Crystal & Symmetry & Case & Theory & Remark & Result \\
\hline
acetylacetone (enol) adsorbed on W(110), with half a layer of O in threefold hollows (2×1) & - & coverage 0.88 × 10¹⁴ cm⁻², molecular state & r2SCAN+rVV10 & - & shortest O(adsorbate)-W(surface) bond length 2.09 angstrom; shortest C(adsorbate)-W(surface) bond length 2.35 angstrom; largest Δr(C–O) upon adsorption 0.206 angstrom; largest change in C-C bond length on adsorption 0.132 angstrom; largest Δr(O–H) upon adsorption -0.062 angstrom \\
Ir & Fm-3m & free-standing 1.09 nm thick (110) film, 8 atomic layers, with 9.5 H atoms/nm² adsorbed in an ordered layer on the top face & PBEsol on rescaled r2SCAN geometries & - & DOS at E$_{F}$ per conductor atom 1.28 states/(eV atom) \\
periodic bulk crystal of ZrF$_{4}$ & C2/c & etch reaction ZrF4(s) + 2 NH3(g) → ZrF2(NH2)2(g) + 2 HF(g) & r2SCAN+rVV10 & - & energy of the overall reaction per atom removed 5.15 eV \\
NO adsorbed on Si(100)-(2×1), with one F on each dimer atom & - & coverage 0.85 per nm², reacted: its N on 2 Si, its O on 1 Si, inserted into a surface bond, and in the surface 2 Si-Si bonds opened & RPBE-D3//r2SCAN+rVV10 & not checked against measurements; other products may be lower & adsorption energy with surface reaction, referenced to the gas-phase molecule (exothermic negative) -1.41 eV \\
unsupported (011) nanosheet comprising 8 cationic layers of m-ZrO$_{2}$ (P21/c) & - & with 3 adsorbed NH$_{3}$ per face in a 38 Å² surface unit cell & r2SCAN+rVV10 & not checked against measurements; sensitive to the arrangement of H; the k-mesh can miss a band edge & E$_{vac}$ − E$_{CBM}$(bulk) averaged over both faces 0.29 eV \\
β-Si3N4(0001) with 6.0 Cl and 6.0 NH per nm² & - & surface Si atom (bonded to 3 N and Cl; 1.8 Å below the surface's top heavy atom; one of 9 alike) & r2SCAN on r2SCAN+rVV10 geometries & - & Q$_{Bader}$ of Si (ground state) 3.05 e; Si Bader charge (core-hole state, incl. hole charge) 2.93 e \\
short-circuited Pt/BaTiO$_{3}$/Pt heterostructure (tetragonal P4mm film, all layers (001)-oriented) & - & single-domain TiO$_{2}$-terminated slab at -2% biaxial misfit strain, 17 cation layers thick, fcc Pt constrained to the slab's in-plane lattice, abrupt contacts & LDA on r2SCAN+rVV10 geometries & the same calculation in HSE06 missed its lab check; sensitive to the k-mesh; carriers spilled into the film in r2SCAN+rVV10, so barriers and fields reflect a pinned band edge, not the interface & electron Schottky barrier height with polarization pointing away from the interface 0.37 eV; electron Schottky barrier height with polarization pointing toward the interface -0.27 eV; Φ$_{p}$ (P pointing away from the interface) 1.43 eV; p-type Schottky barrier with polarisation pointing towards the interface 2.08 eV \\
surface reaction CH$_{3}$NC(CH$_{3}$)NCH$_{2}$* + O* ⟶ CH$_{3}$NC(CH$_{3}$)NCH* + OH* on the Rh(111) slab & - & - & optB88-vdW//rev-vdW-DF2 & the same calculation in rev-vdW-DF2 missed its lab check & activation energy relative to the separately adsorbed reactants 1.44 eV \\